Calculated properties

Compound & Case & Method & Remark & Δφ_Bn on switching P from pointing toward the electrode to pointing away from it [eV] \\
\hline
short-circuited W(110)/Hf0.5Zr0.5O2(001)/W(110) capacitor with a polar Pca2_1 film & 8 cation planes thick, ordered alloy, bcc W strained to fit the film, abrupt single-domain model, polarization counted from cubic fluorite, with Sr in place of all the outermost cations and 1 O removed for each outermost cation at its top interface, at the top electrode & RPBE on r²SCAN+rVV10 geometries & the same calculation in r2SCAN+rVV10 missed its lab check; includes any change in the interface's bonding & -1.49 \\